compound & system & method & remark & mean phonon energy (hole capture at charge -1) [meV] \\
\hline
zinc-blende Ge$_{0.5}$Si$_{0.5}$ & Pt replacing Ge ($\mathrm{Pt_{Ge}}$) & r2SCAN with HSE06 band edges & unreliable, as a larger cell changes the relaxation energy greatly & 34 \\